DFT results

According to r²SCAN, a Zr-for-Nb substitution (site 1 of 2) in orthorhombic Hf$_4$Nb$_2$TiC$_7$ (space group Imm2) (1 out of 4) has an electronic density of states near the Fermi level (within about 0.4 eV) of 0.205 states/eV per atom.
According to SevenNet-0 (machine-learned potential), neutral Ni on the B site (3-fold site) in tetragonal CeNiB$_4$ (space group I4/mmm) (vs. pure elements, 24 atoms/cell) has a formation energy of 1.44 eV.